DFT results

Crystal  Symmetry  Functional  Result
RhAl  C2/m, monoclinic  r2SCAN  V/N 14.9 Å3/atom
Ir2RuSi2  P-3m1, trigonal  HSE06  V/N 13.8 Å3/atom
post-aragonite CaCO3  Pmmn  LAK  hole effective mass mh* harmonically averaged over directions 1.441 m_0
MnCd2PN4  Fmm2, orthorhombic  PBEsol+DMFT  calculated E_gap 0.64 eV